ScPtIn (P-62m), face: (1 0 0) | r²SCAN+rVV10, with faces that a learned potential relaxed and DFT didn't | 5 nm particle formation energy from slabs optimized with a machine learning potential rather than DFT -0.778 eV per atom